Computed values

| Formula | Symmetry | Theory | Result |
|---|---|---|---|
| W5Mo7 | P2/m | r2SCAN meta-GGA | mean Bader basin volume (W) 16.5 Å³; mean Bader basin volume (Mo) 15.2 Å³ |
| Ag2 Ca4 Pt1 | No. 166 | r2SCAN meta-GGA | wavelength (dip in reflectance) 440 nm; reflectance (dip in reflectance) 42 % |